{"compound": "Mo2Si", "space_group": "P-31m", "method": "PBEsol+DMFT", "largest lasting moment of a d shell in the paramagnet [μB]": 0.062, "largest instantaneous moment of a d shell [μB]": 1.762, "mass enhancement of the quasiparticles": 1.109}
{"compound": "Cu4Pt2Ni", "space_group": "#160", "method": "PBEsol+DMFT", "largest lasting moment of a d shell in the paramagnet [μB]": 0.442, "largest instantaneous moment of a d shell [μB]": 1.047, "mass enhancement of the quasiparticles": 1.634}
{"compound": "W4IrRhAl6", "space_group": "P-3m1", "method": "PBEsol+DMFT", "largest lasting moment of a d shell in the paramagnet [μB]": 0.050, "largest instantaneous moment of a d shell [μB]": 1.122, "mass enhancement of the quasiparticles": 1.009}
{"compound": "CoCr", "space_group": "#221", "system": "using the CrAl cell parameters", "method": "PBEsol+DMFT", "largest lasting moment of a d shell in the paramagnet [μB]": 3.840, "largest instantaneous moment of a d shell [μB]": 4.029}
{"compound": "NiAg2CuIn2", "space_group": "P3m1", "system": "-3% biaxial strain in the (0001) plane", "method": "PBEsol+DMFT", "largest lasting moment of a d shell in the paramagnet [μB]": 0.061, "largest instantaneous moment of a d shell [μB]": 0.938, "mass enhancement of the quasiparticles": 1.188}
{"compound": "Ag2Rh2Ca3SrN2", "space_group": "#69", "method": "PBEsol+DMFT", "largest lasting moment of a d shell in the paramagnet [μB]": 0.077, "largest instantaneous moment of a d shell [μB]": 1.160, "mass enhancement of the quasiparticles": 1.052}
{"compound": "Ni2VS6", "space_group": "#12", "method": "PBEsol+DMFT", "largest lasting moment of a d shell in the paramagnet [μB]": 0.754, "largest instantaneous moment of a d shell [μB]": 1.865, "mass enhancement of the quasiparticles": 1.478}
{"compound": "MnFe3Ge4", "space_group": "R3", "method": "PBEsol+DMFT", "largest lasting moment of a d shell in the paramagnet [μB]": 1.355, "largest instantaneous moment of a d shell [μB]": 2.284, "mass enhancement of the quasiparticles": 2.109}